First-principles data

## YFe2Co2Ge2 (Pnnm)
PBE results
a: 6.692 Å
lattice parameter b: 7.596 Å
unit cell dimension c: 3.998 Å

## rhombohedral In₆AlP₇ (#160)
revPBE+D3(BJ) results
directionally averaged hole effective mass (harmonic mean): 0.183 m_0